| Compound | Space group | System | Method | Surface energy σ [J/m^2] |
|---|---|---|---|---|
| Nd₃Ac₅O₁₂ | P3m1 | (112̄0) surface | DFT (r2SCAN) | 1.22 |
| NiIr₃Si₂ | P4̄m2 | (101) surface, no spin | DFT (r2SCAN) | 2.11 |
| ordered Cu₂Cd₀.₅Zn₀.₅GeO₄ | P2/c | (141̄) surface | DFT (r2SCAN) | 0.81 |
| SrIrIn₄ | Pmma | (001) surface | DFT (r2SCAN) | 0.82 |